Calculated properties

HSE06-D3(BJ)//r2SCAN+rVV10 with a ωB97M-V cluster correction predicts that the reaction O-H* + Sn(iPr)(NMe2)3 → O-Sn(iPr)(NMe2)2* + HNMe2 (first ligand exchange) on α-cristobalite SiO2(101) with 4.9 single silanols per nm² (1.63 nm² cell) (remark: r2SCAN+rVV10 missed its lab check on barriers; no saddle was found; other bonds change too; the barrier from the intact adsorbed state is unknown) has a largest energy rise from any state to any later state along the reaction coordinate, including product desorption of 0.58 eV.
harmonic transition-state theory on optB88-vdW//rev-vdW-DF2 predicts that CH3O* → HCHO* + H* over the clean Al-terminated D023-ZrAl3(110) surface (remark: the same calculation in rev-vdW-DF2 missed its lab check on barriers) has a decadic logarithm of the forward rate coefficient in s⁻¹ at 200 °C of -7.1, a decadic logarithm of the forward rate coefficient in s⁻¹ at 300 °C of -3.7, a decadic logarithm of the forward rate coefficient in s⁻¹ at 400 °C of -1.2 and a log10 of the reverse rate coefficient in s⁻¹ per surface site at 300 °C, for unit coverages of the reacting species of 2.4.
rev-vdW-DF2 on r2SCAN+rVV10 geometries gives the reaction Mg-O + NH3 → Mg-NH2 + H-O of one molecule with one Mg-O bond in amorphous CaMgSi2O6 (at one 1.97 Å bond picked for a low product, with the attacked Mg bonded to 4 O, and the leaving O to 1 Si and 2 Mg at angles of 112° and 125° to the bond) (remark: barely checked against measurements; a learned potential made the glass; other bonds change too; probably about 0.2 eV too low, to judge by coupled cluster on molecules; the search is unsure in glasses with a metal; includes the molecule's move from another atom, where it may react more easily; the attacked bond doesn't fully break) an E_act with respect to the molecule's most favorable state next to the bond of 1.46 eV.
rev-vdW-DF2 gives the reaction CH3CH2CH* → CH3CH2C* + H* on Si/Ti-terminated Ti5Si3(0001) (remark: the program warned about an electronic state) a transition-state C–H bond length for the bond being broken of 1.56 Å, a TS imaginary mode frequency with a frozen slab (absolute value) of 925 cm^-1, a Bader charge on the adsorbate in the transition state (net) of -1.32 e and an E_ZPE(TS) − E_ZPE(IS) of -0.12 eV.
binary-encounter-Bethe (BEB) theory on G0W0 levels//ωB97X-D3(BJ) gives gaseous Co(CO)4 (name: tetracarbonylcobalt) (remark: not checked against measurements) a maximum total ionisation cross section by electron impact of 15.7 Å² and a peak position of the electron-impact ionization cross section of 101 eV.
rev-vdW-DF2 predicts that the band of the Ti-O stretch of O bonded to Ga and Ti (one mode per cell) at the reacting site after the step O-H* + TiCl4 → O-TiCl3* + HCl on amorphous InGaZnO4 with 6.9 OH per nm² (1.2 nm² cell) (remark: such values missed their lab check in r2SCAN+rVV10; one small patch, and a learned potential made the glass; the product may have lower forms) has an ω_harm of 837 cm^-1.
r2SCAN ΔSCF on r2SCAN+rVV10 geometries predicts that a C atom (in C2H5; bonded to 3 H and C) of reacted ZnEt2 (split into C2H5Zn (on Ge) and C2H5 (on Si)) on p(2×2) asymmetric-dimer phase of clean Si0.5Ge0.5(100) (coverage 0.82 per nm²) (remark: not checked against measurements; one random arrangement of the alloy; other products may be lower) has a carbon 1s binding-energy shift relative to gas-phase Zn(C2H5)2 C bonded to 3 H and C of -0.97 eV, an initial-state part of the C 1s shift (relative to C bonded to 3 H and C in gaseous ZnEt2) of 0.83 eV and a final-state contribution to the C 1s core-level binding-energy shift relative to C bonded to 3 H and C in gas-phase ZnEt2 of -1.80 eV.
LAK ΔSCF on r2SCAN geometries predicts that an O atom (neighbours Ga at 1.83 Å (which has 4 O), Zn at 1.90 Å (4 O), In at 2.18 Å (3 O); 2.27 Å from the defect) at an O vacancy holding one H (charge -1; as H on metal; the missing O was bonded to 1 In and 2 Ga; nearest metals Ga at 1.9 Å, Ga at 2.0 Å, In at 2.3 Å, In at 3.0 Å and Zn at 3.5 Å) in amorphous In-Ga-Zn-O (In:Ga:Zn = 2:1:1) (remark: not checked against measurements; a learned potential made the glass; it may ionize in a larger cell; metals trap two of the electrons, and in HSE06 such forms are almost never as stable as charge +1; without the cell's charged background, about 0.2 eV higher per unit of positive charge) has an O 1s core-level shift (CLS) from the mean O binding energy in the pristine film of -0.24 eV.
harmonic transition-state theory on rev-vdW-DF2 predicts that dissociation of adsorbed Ti(CH3)2 into adsorbed Ti(CH3) and CH3 on Si/Ti-terminated C54-TiSi2(131) (axis setting a < b < c) (remark: this method missed its lab check on barriers; the surface itself rearranges; no saddle was found on the path) has a decadic logarithm of the forward rate coefficient in s⁻¹ at 200 °C of 1.3, a decadic logarithm of the forward rate coefficient in s⁻¹ at 300 °C of 3.6, a decadic logarithm of the forward rate coefficient in s⁻¹ at 400 °C of 5.3 and a log10 of the reverse rate coefficient in s⁻¹ per surface site at 300 °C, for unit coverages of the reacting species of 12.1.
harmonic transition-state theory on rev-vdW-DF2 gives the reaction Co(tmeda)Cl2* → Co(CH3N(CH3)CH2CHN(CH3)CH3)Cl2* + H* on Si-terminated CoSi2(111) precovered with 6.1 I per nm² (1.49 nm² cell, tmeda: tetramethylethylenediamine) (remark: this method missed its lab check on clean surfaces' barriers; the barrier may be too high, as the path starts above the reactants' lowest state; the layer rearranges into a higher form than its reference, and a lower one may exist; the search may have missed a lower arrangement of the layer; may be too fast, as any rise to the separated fragments isn't counted) a log₁₀ of the reaction probability per gas-surface collision at 300 °C, without blocking by the layer of -22.4.
rev-vdW-DF2 gives Ir in place of one Al atom 2.2 Å below the Al/Rh-terminated RhAl(110) surface an Ir height above the topmost atoms of the clean surface of -2.11 Å, an off-centre displacement of the iridium atom of 0.07 Å, a shortest Ir–Rh distance of 2.58 Å, a shortest Ir–Al distance of 2.90 Å, a net Bader charge of Ir of -0.51 e and a maximum atomic displacement d_max in the host of 0.14 Å.
LAK on r2SCAN geometries gives an O atom (bonded to 3 In and 1 Ga; 3.79 Å from the defect) at an O vacancy with one H 2.3 Å away (charge -1; as H on metal; the missing O was bonded to 3 In; the metals nearest to the vacant site are In at 1.3 Å, In at 2.0 Å, In at 2.5 Å, In at 3.7 Å and In at 3.8 Å) in amorphous ternary oxide containing indium and gallium in a mole ratio of 3 to 1 (remark: such values missed their lab check; a learned potential made the glass; the structure isn't a minimum in HSE06; it may ionize in a larger cell; metals trap two of the electrons, and in HSE06 such forms are almost never as stable as charge +1) a ¹⁷O QCC (C_Q) of 2.48 MHz.